DFT results

compound & system & method & remark & bond dissociation energy (BDE) at 0 K [eV] \\
\hline
gas-phase dissociation tBuSH → (CH3)2CSH + CH3 & parent molecule: tert-butanethiol & PBE0-D3(BJ)//ωB97X-D3(BJ) & not checked against measurements & 3.32 \\